Calculated properties

| compound | symmetry | case | functional | remark | smallest-magnitude principal value of the ¹³C hyperfine tensor [MHz] | principal ¹³C hyperfine coupling constant of intermediate magnitude [MHz] | ¹³C hyperfine principal value A$_{zz}$ (largest in magnitude) [MHz] | core-polarization contribution to the ¹³C isotropic hyperfine coupling constant [MHz] |
|---|---|---|---|---|---|---|---|---|
| diamond (carbon) | - | complex of a substitutional B dopant and a substitutional O dopant (B$_\text{C}$–O$_\text{C}$), charge -2, spin 1/2, about C1 symmetry, nucleus: C with 4 C at 1.53 to 1.55 Å, 2.33 Å from the atom with the most spin, the lower in isotropic coupling's size of 2 such | HSE06 | - | 37.9 | 38.3 | 48.3 | -2.57 |
| 4H-silicon carbide | - | complex of Be incorporated on the Si sublattice and Mg incorporated on the Si sublattice (Be$_\text{Si}$–Mg$_\text{Si}$), 4H polytype, charge -1, spin 1/2, on the hexagonal site of Si and the hexagonal site of Si, about C1 symmetry, nucleus: C with 3 Si at 1.86 to 1.91 Å, 5.5 Å from the atom with the most spin | HSE06 | may be spin-contaminated | -17.5 | -18.0 | -87.8 | 26.7 |
| hafnia | Pca2$_1$ | complex of C incorporated on the O sublattice and La incorporated on the Hf sublattice (C$_\text{O}$–La$_\text{Hf}$), charge 0, spin 1/2, on the O site with 4 Hf at a mean 2.18 Å, about C1 symmetry, nucleus: C with 1 O at 1.41 Å, 3 Hf at 2.14 to 2.57 Å and 1 La at 2.58 Å, part of the defect and with the most spin | HSE06 | the electron may be partly the host's own | -15.9 | -20.5 | 151 | -64.0 |